Crystal & Space group & Theory & Absorption of a small sphere in water (400 to 700 nm) [μm²/μm³] & Absorption of a small sphere in water (700 to 1350 nm) [μm²/μm³] \\
\hline
Ca4Mg3In & R-3m & DFT (r2SCAN) & 29 & 8.4 \\